Crystal	System	Method	Remark	Result
wurtzite AlN	C–Hf complex (C_N–Hf_Al), charge +1, spin 1/2, about C3v symmetry, nucleus: Al with 4 N at 1.89 Å, 4.26 Å from the atom with the most spin, mean of 6 alike	r2SCAN on HSE06 geometries	-	²⁷Al quadrupolar coupling constant 1.11 MHz; ∫(ρ↑ − ρ↓) dV over the atom's Voronoi cell 0.002 electrons
2H polytype of WS2 (P63/mmc) with fluorine replacing 6.25% of the sulfur (2.3×10²¹ dopant atoms per cm³)	layered bulk, q = 0 dopants in a periodic supercell, cell fixed at the host r2SCAN+rVV10 lattice, dopant site m, spin-orbit coupling not included	HSE06 on r2SCAN+rVV10 geometries	not checked against measurements	calculated bandgap of the undoped material 1.576 eV
amorphous Ga-Zn oxide (Ga:Zn = 5:1)	O atom (bonded to 4 Ga; 2.76 Å from the defect) at interstitial H (charge +1; as a hydroxyl; nearest metals Ga at 2.3 Å, Ga at 2.4 Å, Ga at 2.5 Å, Ga at 2.6 Å and Ga at 3.4 Å)	r2SCAN meta-GGA	such values missed their lab check; a learned potential made the glass; includes a lasting rearrangement of the glass	¹⁷O NMR quadrupolar coupling parameter C_Q 2.02 MHz; EFG asymmetry parameter η 0.79
Sr,Ta-codoped polar orthorhombic Hf0.5Zr0.5O2 (Pca2₁) with 6.25% Sr and 12.5% Ta on the cation sites	fully relaxed, single Hf13Zr13Ta4Sr2O64 SQS	r2SCAN+rVV10	not checked against measurements	B_VRH 204 GPa; VRH shear modulus 99 GPa
(2×1)-reconstructed Si(100) with one Br on every dimer atom after Br→F exchange of 5.1 per nm²	reaction Br(surface) + 1/2 F2(g) → F(surface) + 1/2 Br2(g), A = 1.18 nm² per surface cell	RPBE//r2SCAN+rVV10	r2SCAN+rVV10 missed its lab check on metals	mean energy of reaction for building up this coverage from zero -2.50 eV
cubic GaAs	Hg incorporated on the Ga sublattice (Hg_Ga), most stable configuration of each charge state	r2SCAN meta-GGA	-	charge-state -1 relaxation volume, Fermi level pinned to the valence band edge 9.7 Å^3; relaxation volume in charge state -1 with the Fermi level at the conduction band minimum -8.0 Å^3; slope of defect formation energy vs. (001) biaxial tensile strain, charge state -1, Fermi level at VBM -50 meV/%; ∂E_form/∂ε for [110] uniaxial loading with free lateral relaxation, tensile strain positive, charge -1, Fermi energy at the VBM -25 meV/%
aqueous oxidation of the Ge-Ge bond of Ge(OGeH3)3-GeH3 (a cluster model of germanium under its native oxide) by HO2⁻	stepwise oxidative pathway, 1 M etchant, 3 added explicit waters	ωB97M-V/C-PCM//B3LYP-D4	this method missed its lab check; probably too high, as this functional overestimates saddles with a long O-O bond	relative Gibbs energy of TS2 at 25 °C (forming Ge–O, breaking Ge–Ge and O–O, separated reactants = 0) 65.4 kJ mol⁻¹
amorphous In-Ga-O with In:Ga = 3:1	In atom (with a share of the trapped electrons; neighbours O at 2.12, 2.18, 2.18, 2.30 and 2.45 Å; nearest metal Ga at 3.12 Å; 2.07 Å from the defect) at an O vacancy (charge 0; the missing O was bonded to 2 In and 1 Ga; nearest metals In at 1.9 Å, In at 2.1 Å, Ga at 2.1 Å, In at 3.4 Å and In at 3.5 Å)	r2SCAN meta-GGA	a learned potential made the glass; it may ionize in a larger cell	defect-induced increase in the s-electron population of the atom's sphere 0.06